DFT results

Li$_{3}$SbO$_{4}$ in #12 by PBEsol -> elastic Debye temperature 468.9 K
C$_{3}$H$_{9}$Br$_{2}$ITe in #15 by r²SCAN -> calculated smallest direct gap 2.418 eV
GeSnO2Br2 in P4mm by r2SCAN+rVV10 -> density 5.863 g/cm³, mean distance to the nearest neighbour 2.435 Å, lattice constant a 3.643 Å, lattice constant c 8.179 Å, mean distance from the Ge site to its 4 nearest neighbours 2.148 Å
V$_{3}$Mn$_{4}$Si in #47 by PBEsol -> formation energy -0.4 eV/atom
Bi$_{2}$TeO$_{6}$ in #41, -1.5% isotropic strain within the (001) plane by SevenNet-l3i5 (machine-learned potential) -> energy relative to the unstrained cell 4.210 meV/atom, mean in-plane stress, positive in tension -3.222 GPa
CdTiO$_{3}$ in #62, +1.6% strain along [001], no Poisson relaxation by r²SCAN -> onset of strong absorption (10 per μm) 2.968 eV, reflectance at 589 nm 21.87 %, refractive index at 589 nm 2.757, extinction coefficient at 589 nm 0.000, refractive index at 193 nm 1.784, extinction coefficient at 193 nm 1.171
HfZr2Pt4Ge4 in Immm, at 8 GPa by r2SCAN+rVV10 (remark: doubtful: the average over energy may be far from the value at the Fermi level itself, and can even change the other way) -> density of states within about 0.4 eV of the Fermi level 0.286 states/eV per atom
Y2Pt4ZnIn3 in P-4m2 by SCAN (remark: doubtful: it includes the strain energy of another functional's geometry) -> formation energy -0.9 eV/atom